DFT results

At the r2SCAN+rVV10 level, C18H16ClN2OP in P-1 shows an effective mass of electrons at an angle of 11° to [110] of 6.5 m0, an effective mass of electrons at an angle of 11° to [11̄0] of 22 m0 and an effective mass of electrons at an angle of 13° to the normal of the ab plane of 23 m0.

At the r2SCAN+U level, double perovskite La₂MnTiO₆ shows a C46 of 1.1 GPa.